Q: What does DFT-PBE give for the (001) surface of Ta (space group Im-3m) (6.6 Å film) (remark: doubtful: it includes the strain energy of another functional's geometry)?
A: The surface energy is 2.75 J/m².
Measurements on Ta (bcc, Im-3m) find a mean surface energy of 2.9 J/m² (best value, extrapolated to 0 K).

Q: What does RPBE give for a (110)-oriented S2 Ti1 Zr1 surface (space group No. 99) (d_slab = 4.9 Å) (remark: doubtful: it includes the strain energy of another functional's geometry)?
A: The surface energy is 0.10 J/m².

Q: What does DFT-PBEsol give for a (110)-oriented S1 Se1 Sn1 surface (space group No. 74) (d_slab = 10.6 Å)?
A: The surface energy is 0.34 J/m².

Task: estimate the DFT-PBEsol result for a (0001)-oriented Mg2 Sb2 Yb1 surface (space group No. 164) (d_slab = 7.4 Å).
Answer: surface energy 0.60 J/m²

Task: estimate the SevenNet-l3i5 (machine-learned potential) result for a (100)-oriented Pb5 S1 Se4 surface (space group No. 71) (d_slab = 6.5 Å).
Answer: surface energy 0.49 J/m²

Task: estimate the DFT (LDA) result for the (111) surface of L12 PtAu3 (space group Pm-3m) (9.3 Å film) (remark: doubtful: it includes the strain energy of another functional's geometry).
Answer: surface energy 1.43 J/m²

Task: estimate the DFT-PBE result for the (100) surface of SnGeO4 (space group Cmmm) (12.9 Å film) (remark: doubtful: it includes the strain energy of another functional's geometry).
Answer: surface energy 0.96 J/m²

Task: estimate the PET-OMat-S (machine-learned potential) result for the (110) surface of InBi (space group F-43m) (4.8 Å film).
Answer: surface energy 0.22 J/m²

Q: What does PET-OMat-S (machine-learned potential) give for a (0001)-oriented hcp Li surface (space group No. 194) (d_slab = 20.0 Å)?
A: The surface energy is 0.45 J/m².

Q: What does DFT-PBEsol give for the (010) surface of PdNiGeSi (space group Pmc21) (6.1 Å film) (remark: doubtful: it includes the strain energy of another functional's geometry)?
A: The surface energy is 1.74 J/m².

Task: estimate the DFT (r2SCAN) result for a (001)-oriented Bi2 Li9 Sb1 surface (space group No. 71) (d_slab = 14.0 Å).
Answer: surface energy 0.54 J/m²

Task: estimate the DFT-PBEsol result for a (11-20)-oriented omega-phase Ti surface (d_slab = 9.0 Å).
Answer: surface energy 2.22 J/m²
Measurements on Ti (phase not stated) find a mean surface energy of 1.69 J/m² (at the melting point).

Task: estimate the DFT-PBEsol result for a (001)-oriented Hf1 O6 Sr2 Zr1 surface (space group No. 14) (d_slab = 8.8 Å) (remark: doubtful: it includes the strain energy of another functional's geometry).
Answer: surface energy 1.31 J/m²

Task: estimate the optB88-vdW result for the (110) surface of Cs2SiF6 (space group Fm-3m) (12.5 Å film) (remark: doubtful: it includes the strain energy of another functional's geometry).
Answer: surface energy 0.28 J/m²

Q: What does DFT-PBEsol give for the (010) surface of PbSO3 (space group P21/m) (8.0 Å film)?
A: The surface energy is 0.43 J/m².

Q: What does DFT (r2SCAN) give for the (110) surface of ZnCdO2 (space group P4/mmm) (9.0 Å film)?
A: The surface energy is 0.58 J/m².

Q: What does DFT-PBEsol give for a (11-20)-oriented La1 Y1 surface (space group No. 160) (d_slab = 3.7 Å) (remark: doubtful: it includes the strain energy of another functional's geometry)?
A: The surface energy is 1.26 J/m².

Q: What does DFT-PBE give for a (010)-oriented Co1 Cu1 Si2 surface (space group No. 26) (d_slab = 5.8 Å)?
A: The surface energy is 1.55 J/m².

Task: estimate the DFT-PBEsol result for a (11-20)-oriented Pb3 S1 Se1 Te1 surface (space group No. 156) (d_slab = 8.9 Å) (remark: doubtful: it includes the strain energy of another functional's geometry).
Answer: surface energy 0.33 J/m²

Q: What does PET-OMat-S (machine-learned potential) give for a (11-20)-oriented Cd2 S3 Te2 Zn3 surface (space group No. 160) (d_slab = 8.4 Å)?
A: The surface energy is 0.12 J/m².

Q: What does AM05 give for a (110)-oriented Ca1 N1 Sr1 surface (space group No. 10) (d_slab = 6.3 Å) (remark: doubtful: it includes the strain energy of another functional's geometry)?
A: The surface energy is 0.72 J/m².

Task: estimate the DFT-PBEsol result for a (11-20)-oriented Cd1 Se2 Zn1 surface (space group No. 160) (d_slab = 10.3 Å).
Answer: surface energy 0.33 J/m²

Q: What does MACE-MPA-0 (machine-learned potential) give for the (10-10) surface of CoFe (space group R-3m) (3.6 Å film)?
A: The surface energy is 2.32 J/m².

Task: estimate the PET-MAD-S 1.6 (machine-learned potential) result for a (11-20)-oriented C3 Hf2 N1 Zr2 surface (space group No. 166) (d_slab = 8.2 Å).
Answer: surface energy 3.53 J/m²

Q: What does DFT-PBEsol give for a (010)-oriented Ge1 N4 Si2 surface (space group No. 11) (d_slab = 7.4 Å) (remark: doubtful: it includes the strain energy of another functional's geometry)?
A: The surface energy is 2.66 J/m².

Q: What does PET-OMat-S (machine-learned potential) give for the (100) surface of InGa2N3 (space group Cmc21) (9.9 Å film)?
A: The surface energy is 1.51 J/m².

Q: What does DFT-PBE give for a (001)-oriented rutile IrO2 surface (d_slab = 7.9 Å) (remark: doubtful: it includes the strain energy of another functional's geometry)?
A: The surface energy is 2.53 J/m².

Task: estimate the MACE-MPA-0 (machine-learned potential) result for the (001) surface of CoPtAl2 (space group P21) (14.2 Å film).
Answer: surface energy 2.09 J/m²

Q: What does DFT-PBE give for the (10-10) surface of MnNbP2 (space group P-3m1) (5.7 Å film)?
A: The surface energy is 1.38 J/m².

Task: estimate the PBEsol+D3(BJ) result for a (111)-oriented face-centered cubic Au surface (d_slab = 11.8 Å) (remark: doubtful: it includes the strain energy of another functional's geometry).
Answer: surface energy 1.77 J/m²
Experiment gives Au (Fm-3m) a mean surface energy of 1.4 J/m² (solid-vapor).

Q: What does DFT (r2SCAN) give for a (10-10)-oriented Al1 Ti1 surface (space group No. 164) (d_slab = 5.1 Å) (remark: doubtful: it includes the strain energy of another functional's geometry)?
A: The surface energy is 1.56 J/m².

Q: What does DFT (r2SCAN) give for the (100) surface of Ta2AsP (space group Imm2) (10.1 Å film)?
A: The surface energy is 2.53 J/m².